Crystal  Symmetry  Method  Density [g cm⁻³]  Nearest-neighbor distance averaged over all atoms [angstrom]  Lattice parameter a [angstrom]  Lattice parameter c [angstrom]  Mean distance between the Ba site and its first-shell neighbors [angstrom]
Ba3Zr2O7  I4/mmm  PBE  5.956  2.278  4.231  22.00  2.947